SnSi4Ge [Cm] was studied in DFT (r2SCAN), where its unit cell dimension a equals 6.920 Å, its lattice parameter b equals 3.997 Å, its length of lattice vector c equals 9.866 Å, its volumetric mass density equals 3.696 g cm⁻³, its mean NN distance equals 2.409 Å and its mean Ge NN distance equals 2.384 Å.
MgCuNi2C [P4/mmm] was studied in DFT-PBEsol, where its bulk modulus K equals 178 GPa.
Y4MoAl3 [I4/mmm] was studied in DFT-PBEsol, where its atomic volume equals 22 Å³/atom.
PbGe [Imm2] was studied in DFT (r2SCAN), where its ΔHf equals 0.2 eV atom⁻¹.
TaSi2C3 [Imm2] was studied in DFT (r2SCAN), where its density of states N(E) averaged over approximately EF ± 0.2 eV equals 0.325 states/eV per atom.
Within DFT (r2SCAN), ordered SnS0.25Te0.75 [R-3m] (+2% uniaxial strain along [11-20], other dimensions held) (remark: without LO-TO splitting) is found to have a highest optical phonon frequency at Γ of 177 cm^-1.
LiCsSe [P-6m2] was studied in MACE-MPA-0 (machine-learned potential), where its Hill shear modulus equals 11.94 GPa, its polycrystalline Young's modulus (Hill) equals 29.61 GPa, its elastic stiffness coefficient c11 equals 41.56 GPa, its elastic stiffness coefficient c12 equals 13.09 GPa, its elastic stiffness coefficient c13 equals 5.29 GPa and its elastic stiffness coefficient c33 equals 41.20 GPa.
Within DFT (r2SCAN), CuNiCaLa [Amm2] is found to have a volumetric mass density of 5.383 g cm⁻³, a mean NN distance of 2.760 Å, a unit cell dimension a of 4.141 Å, a lattice parameter b of 3.997 Å, a length of lattice vector c of 11.23 Å and an average Ca-site bond length (7 nearest neighbors) of 3.066 Å.